DFT results

* sodium hexafluorophosphate (Fm-3m, #225): PBEsol calculated energy band gap 7.17 eV
* titanium aluminide (I4$_{1}$/amd, #141): rev-vdW-DF2 calculated energy band gap 0.00 eV; vs measured: TiAl (phase not stated): band gap = 0 eV (metallic, no gap)